formula, system, method, remark, Bader effective charge of molybdenum in the ground state [e], Bader charge of Mo with the core hole (hole charge included) [e]
clean (110) surface of molybdenum, "surface Mo atom (bonded to 10 Mo, and to Cl and Ti of the adsorbate; 0.1 Å below the adsorbate-free surface's top heavy atom; one of 2 alike) beside intact adsorbed TiCl4, at a coverage of 0.89/nm²", r2SCAN on r2SCAN+rVV10 geometries, "partly dissociated, with a bond stretched by over 18%; at best metastable, as a reacted form is lower", 0.02, -0.42